First-principles data

compound	symmetry	system	method	remark	result
ordered CrS1.5Se0.5	P3m1, no. 156	P = 4 GPa	rVV10	-	V/N 16 A^3/atom
In2Ga3BP6	Pmm2, no. 25	-	PET-MAD-S 1.6 (machine-learned potential)	-	lowest optical-branch frequency at the BZ center (negative for an imaginary mode) 52.75 cm^-1
AgGaSiSe4	I-4	-	GGA-PBEsol	without LO-TO splitting	highest Γ-point phonon frequency 414 cm^-1
In2Al2PSb3	R3m	-	GAM	-	E_f 0.2 eV atom⁻¹
NiB	Pnma	-	GGA-PBEsol	-	DOS near EF (about ±0.2 eV) 0.406 states/eV per atom; modulus of rigidity (Hill average) 120.7 GPa; Hill Young's modulus EH 316.6 GPa; energy relative to the Cmcm phase 3.70 meV per atom; polycrystalline Poisson's ratio ν (Hill average) 0.311; polycrystalline P-wave velocity 7.754 km s⁻¹
ordered Lu2Se2.5S0.5	Pm, no. 6	-	TPSS	-	effective mass of electrons 0.62 mₑ
PtNiO4	C2/m, no. 12	-	PBEsol+DMFT	-	calculated band gap Eg 0.0 eV
SnPb5SiO8	Imm2, no. 44	-	MACE-MPA-0+D3(BJ) (machine-learned potential)	-	highest Γ-point phonon frequency of the simulation cell 811.8 cm^-1
Pt2Mo-type VNi2	Immm, no. 71	under biaxial strain of -2.4% in the (001) plane	r2SCAN meta-GGA	-	calculated band gap Eg 0.0 eV
ordered Ba0.5Ca0.5AuAg	P-3m1, no. 164	-	mBEEF	-	V/N 26 A^3/atom
ordered Cd0.5Mg0.5S0.75Se0.25	Pmm2, no. 25	-	PET-MAD-S 1.6 (machine-learned potential)	-	E_f -1.2 eV atom⁻¹
NaGaO2	R-3m, no. 166	-	r2SCAN meta-GGA	without LO-TO splitting	highest Γ-point phonon frequency 580 cm^-1
Zr2TiAg	P4/mmm	on the lattice of Zr2TiCu	r2SCAN meta-GGA	without LO-TO splitting	highest Γ-point phonon frequency 283 cm^-1
Li4CuNI2	Immm, no. 71	-	DFT-LDA	-	effective mass of electrons 0.38 mₑ
bronze-phase TiO2	-	-	PBEsol+DMFT	-	largest long-lived d-shell local moment in the paramagnetic state 0.026 Bohr magnetons; largest instantaneous d-shell moment m_inst 1.173 Bohr magnetons
ordered Sr0.5Ca0.5SnO3	Imm2, no. 44	-	GGA-PBEsol	doubtful	hole effective mass mh* harmonically averaged over directions 1.901 mₑ